Within binary-encounter-Bethe (BEB) theory on G0W0 levels//ωB97X-D3(BJ), gaseous Rh(PF3) (name: (trifluorophosphine)rhodium) (remark: not checked against measurements) is found to have a k_ion (Maxwellian electrons, k_BT = 2 eV) of 6.5e-16 m³/s, a k_ion (Maxwellian electrons, k_BT = 3 eV) of 4e-15 m³/s, a k_ion (Maxwellian electrons, k_BT = 5 eV) of 2.1e-14 m³/s and a k_ion (Maxwellian electrons, k_BT = 10 eV) of 9.3e-14 m³/s.
gaseous Sb(iPr)Cl2 (name: dichloro(isopropyl)antimony) was studied in binary-encounter-Bethe (BEB) theory on G0W0 levels//ωB97X-D3(BJ) (remark: not checked against measurements), where its k_ion (Maxwellian electrons, k_BT = 2 eV) equals 5.1e-16 m³/s, its k_ion (Maxwellian electrons, k_BT = 3 eV) equals 4.3e-15 m³/s, its k_ion (Maxwellian electrons, k_BT = 5 eV) equals 2.9e-14 m³/s and its k_ion (Maxwellian electrons, k_BT = 10 eV) equals 1.5e-13 m³/s.
gaseous SiF3(OSiMe3) (name: trifluoro(trimethylsiloxy)silane) was studied in binary-encounter-Bethe (BEB) theory on G0W0 levels//ωB97X-D3(BJ) (remark: not checked against measurements), where its k_ion (Maxwellian electrons, k_BT = 2 eV) equals 1.7e-16 m³/s, its k_ion (Maxwellian electrons, k_BT = 3 eV) equals 1.9e-15 m³/s, its k_ion (Maxwellian electrons, k_BT = 5 eV) equals 1.6e-14 m³/s and its k_ion (Maxwellian electrons, k_BT = 10 eV) equals 1e-13 m³/s.
Within binary-encounter-Bethe (BEB) theory on G0W0 levels//ωB97X-D3(BJ), gaseous RhMe3 (name: trimethylrhodium) (remark: not checked against measurements) is found to have a k_ion (Maxwellian electrons, k_BT = 2 eV) of 9.1e-16 m³/s, a k_ion (Maxwellian electrons, k_BT = 3 eV) of 5.8e-15 m³/s, a k_ion (Maxwellian electrons, k_BT = 5 eV) of 3.2e-14 m³/s and a k_ion (Maxwellian electrons, k_BT = 10 eV) of 1.4e-13 m³/s.
Within binary-encounter-Bethe (BEB) theory on G0W0 levels//ωB97X-D3(BJ), gaseous Ti(OEt)2 (name: diethoxotitanium) (remark: not checked against measurements) is found to have a k_ion (Maxwellian electrons, k_BT = 2 eV) of 9.5e-16 m³/s, a k_ion (Maxwellian electrons, k_BT = 3 eV) of 5.6e-15 m³/s, a k_ion (Maxwellian electrons, k_BT = 5 eV) of 3e-14 m³/s and a k_ion (Maxwellian electrons, k_BT = 10 eV) of 1.4e-13 m³/s.
gaseous SiMe3(NEt2) (name: (diethylamino)trimethylsilane) was studied in binary-encounter-Bethe (BEB) theory on G0W0 levels//ωB97X-D3(BJ) (remark: not checked against measurements), where its k_ion (Maxwellian electrons, k_BT = 2 eV) equals 6.9e-16 m³/s, its k_ion (Maxwellian electrons, k_BT = 3 eV) equals 5.4e-15 m³/s, its k_ion (Maxwellian electrons, k_BT = 5 eV) equals 3.6e-14 m³/s and its k_ion (Maxwellian electrons, k_BT = 10 eV) equals 1.9e-13 m³/s.
Within binary-encounter-Bethe (BEB) theory on G0W0 levels//ωB97X-D3(BJ), gaseous Y(OMe)2 (name: dimethoxoyttrium) (remark: not checked against measurements) is found to have a k_ion (Maxwellian electrons, k_BT = 2 eV) of 2.5e-15 m³/s, a k_ion (Maxwellian electrons, k_BT = 3 eV) of 9.8e-15 m³/s, a k_ion (Maxwellian electrons, k_BT = 5 eV) of 3.7e-14 m³/s and a k_ion (Maxwellian electrons, k_BT = 10 eV) of 1.3e-13 m³/s.
gaseous HfBr (name: hafnium monobromide) was studied in binary-encounter-Bethe (BEB) theory on G0W0 levels//ωB97X-D3(BJ) (remark: not checked against measurements), where its k_ion (Maxwellian electrons, k_BT = 2 eV) equals 1.8e-15 m³/s, its k_ion (Maxwellian electrons, k_BT = 3 eV) equals 8.5e-15 m³/s, its k_ion (Maxwellian electrons, k_BT = 5 eV) equals 3.5e-14 m³/s and its k_ion (Maxwellian electrons, k_BT = 10 eV) equals 1.2e-13 m³/s.
gaseous AlOF (name: fluorooxoaluminium) was studied in binary-encounter-Bethe (BEB) theory on G0W0 levels//ωB97X-D3(BJ) (remark: not checked against measurements), where its k_ion (Maxwellian electrons, k_BT = 2 eV) equals 1.4e-16 m³/s, its k_ion (Maxwellian electrons, k_BT = 3 eV) equals 1.2e-15 m³/s, its k_ion (Maxwellian electrons, k_BT = 5 eV) equals 7.6e-15 m³/s and its k_ion (Maxwellian electrons, k_BT = 10 eV) equals 3.9e-14 m³/s.
gaseous HfF4(SMe2) (name: (dimethyl sulfide)tetrafluorohafnium) was studied in binary-encounter-Bethe (BEB) theory on G0W0 levels//ωB97X-D3(BJ) (remark: not checked against measurements), where its k_ion (Maxwellian electrons, k_BT = 2 eV) equals 1.6e-16 m³/s, its k_ion (Maxwellian electrons, k_BT = 3 eV) equals 1.8e-15 m³/s, its k_ion (Maxwellian electrons, k_BT = 5 eV) equals 1.5e-14 m³/s and its k_ion (Maxwellian electrons, k_BT = 10 eV) equals 9.6e-14 m³/s.
gaseous Ge(tBu)Cl3 (name: (tert-butyl)trichlorogermane) was studied in binary-encounter-Bethe (BEB) theory on G0W0 levels//ωB97X-D3(BJ) (remark: not checked against measurements), where its k_ion (Maxwellian electrons, k_BT = 2 eV) equals 3.9e-16 m³/s, its k_ion (Maxwellian electrons, k_BT = 3 eV) equals 3.9e-15 m³/s, its k_ion (Maxwellian electrons, k_BT = 5 eV) equals 3e-14 m³/s and its k_ion (Maxwellian electrons, k_BT = 10 eV) equals 1.7e-13 m³/s.
gaseous CH3CF2 (name: 1,1-difluoroethyl radical) was studied in binary-encounter-Bethe (BEB) theory on G0W0 levels//ωB97X-D3(BJ) (remark: not checked against measurements), where its k_ion (Maxwellian electrons, k_BT = 2 eV) equals 7.3e-17 m³/s, its k_ion (Maxwellian electrons, k_BT = 3 eV) equals 6.4e-16 m³/s, its k_ion (Maxwellian electrons, k_BT = 5 eV) equals 5.1e-15 m³/s and its k_ion (Maxwellian electrons, k_BT = 10 eV) equals 3.4e-14 m³/s.